First-principles data

- TcW4 (P42/mmc, tetragonal): DFT (r2SCAN) theoretical density 17.58 g/cc, energy relative to competing phases 72 meV atom⁻¹, E_coh 7.55 eV per atom, DOS at the Fermi level 0.77 per eV per atom
- Ta3Te (C2/m): DFT (r2SCAN) theoretical density 12.42 g/cc, energy relative to competing phases 61 meV atom⁻¹, E_coh 6.68 eV per atom, DOS at the Fermi level 0.87 per eV per atom
- rhombohedral perovskite CrLaO3(12-32) surface: r2SCAN+U surface energy per unit area 1.71 J m-2
- MoN5Zr3 (C2/m, monoclinic): DFT (r2SCAN) V/N 11.7 Å³ per atom
- B2Mg4Sn (Amm2, orthorhombic): DFT (r2SCAN) theoretical density 3.37 g/cc, energy relative to competing phases 58 meV atom⁻¹, E_coh 3.34 eV per atom, DOS at the Fermi level 0.27 per eV per atom
- HfLu2MgO6 (P21/c, monoclinic): r2SCANh V/N 11.3 Å³ per atom
- As2FeRuV2 (P21/m, monoclinic): DFT (r2SCAN) maximum local magnetic moment 2.31 Bohr magnetons, μ_0M_s 0.23 T, abs((N_↑ − N_↓)/(N_↑ + N_↓)) at E_F 42 %, energetic preference for ferromagnetism over the lowest-lying alternative ordering -73 meV per magnetic atom
- CuAl3O6 (Pna21): DFT (r2SCAN) maximum local magnetic moment 1.04 Bohr magnetons, μ_0M_s 0.00 T, energetic preference for ferromagnetism over the lowest-lying alternative ordering -9 meV per magnetic atom
- Be2C2SSc2 (R-3m, rhombohedral): DFT (r2SCAN) incompressibility 152 GPa
- HfOSe(111) surface (P213, cubic): r2SCAN+rVV10 surface energy per unit area 0.96 J m-2
- O8Ru3Ti (Immm, orthorhombic): DFT (r2SCAN) (remark: the magnetic order is undecided) total magnetic moment per atom 0.00 μB/atom
- Fe4NbSn2Ti(103) surface (P4/mmm, tetragonal): DFT (r2SCAN) vacuum work function 3.94 eV
- Ga2O3Zr (P21/c, monoclinic): DFT (r2SCAN) energy relative to competing phases 40 meV atom⁻¹, E_coh 5.74 eV per atom
- CdCuRu2Sc3Zr (C2/m, monoclinic): r2SCAN+rVV10 total magnetic moment per atom 0.00 μB/atom
- Ce2CoSe4 (Pc, monoclinic): DFT (r2SCAN) formation energy from the elements -1.64 eV per atom
- Sb5Sn3Ti (Pm, monoclinic): r2SCAN+rVV10 total magnetic moment per atom 0.00 μB/atom
- F8InTa (C2, monoclinic): r2SCAN+rVV10 formation energy from the elements -3.18 eV per atom
- Co3Ga2Mn (Cmmm, orthorhombic): DFT (r2SCAN) V/N 11.8 Å³ per atom
- Si2Y5 (C2/m, monoclinic): DFT (r2SCAN) (remark: the magnetic order is undecided) total magnetic moment per atom 0.06 μB/atom
- MgO6RhSr2 (I4/m, tetragonal), element: Rh: PBEsol+U+V average linear-response Hubbard U 5.91 eV, average intersite interaction V with the ligands from linear-response theory 1.51 eV, d-orbital contribution to the valence band maximum from PBEsol+U+V 0.00 %
- CoGeSbV2 (P-6m2, hexagonal): DFT (r2SCAN) formation energy from the elements -0.23 eV per atom
- AsLaMg2S5 (P-1, triclinic): r2SCAN+rVV10 calculated band gap 1.18 eV
- As4Cl2Hg3O12 (R-3, rhombohedral): r2SCAN+rVV10 V/N 16.5 Å³ per atom
- Ge3Ir4 (P21/m, monoclinic), ISPIN = 1: DFT (r2SCAN) calculated band gap 0.00 eV